Simulation summary

Crystal & Space group & Method & Result \\
\hline
Ca2CrO4(IO3)2·H2O & P21/c & r2SCAN + SOC & r2SCAN band gap with spin-orbit coupling 3.15 eV \\
NbBa$_3$NaO$_6$ & R-3c & r2SCAN shifted to the HSE06 gap & ordinary-ray index of refraction at a wavelength of 589 nm 2.03; n (E ∥ c, λ = 589 nm) 2.02 \\